Calculated properties

At the r2SCAN+U and HSE06 level, BaFe(BO3)2 in P-1, no. 2 shows a maximum polar LO phonon wavenumber of 1375 cm⁻¹.
At the r2SCAN level, CaLa2PdO6 in P21/c (at 300 K) shows an intragrain lattice thermal conductivity along a for a grain size of 100 nm of 2.3 W m-1 K-1, a single-grain lattice thermal conductivity κ_l (b axis, 100 nm grain) of 2.1 W m-1 K-1 and a lattice thermal conductivity along the c axis within a single 100 nm grain of 2.3 W m-1 K-1.
At the r2SCAN+rVV10 and r2SCAN level, GaSiSe in R-3m shows a band center of the strongest IR absorption of 206 cm⁻¹, an intensity of the strongest IR band of 296 km/mol, a total infrared absorption intensity of 333 km/mol and a maximum polar LO phonon wavenumber of 346 cm⁻¹.
According to r2SCAN + SOC, hole carriers in Zn4SeS3 in R3m, no. 160 has a Seebeck coefficient α for a doping density of 1e+18/cm³ at 900 K of 610 μV K⁻¹, a Seebeck coefficient α for a doping density of 1e+19/cm³ at 900 K of 413 μV K⁻¹, a Seebeck coefficient α for a doping density of 1e+20/cm³ at 900 K of 227 μV K⁻¹ and a Seebeck coefficient α for a doping density of 1e+21/cm³ at 900 K of 91 μV K⁻¹.